DFT results

When an O atom (bonded to 3 Ga; 2.83 Å from the defect) (the higher in coupling of 2 such) at an O vacancy holding one H (charge -1; as H on metal; the missing O was bonded to 2 Ga and 1 Zn; nearest metals Ga at 1.6 Å, Ga at 1.6 Å, Zn at 2.3 Å, Ga at 2.9 Å and Ga at 3.1 Å) in amorphous gallium-zinc oxide (5:1 Ga:Zn) is calculated with LAK on r2SCAN geometries (remark: such values missed their lab check; a learned potential made the glass; metals trap two of the electrons), the ¹⁷O C_Q is 5.58 MHz.
We ran PBE0-D3(BJ)/SMD//B3LYP-D4 with 12 explicit outer waters on the uptake of one C2H5NO2 by aqueous [WO3(OH)]⁻ to form [WO2(C2H4NO2)(OH)2]⁻ (ligand, in any protonation state: acetohydroxamate) (remark: not checked against measurements, and ωB97M-V/SMD's mean absolute error on binding constants is 2.5 log units) and found that its log_10 K (25 °C) is 2.6.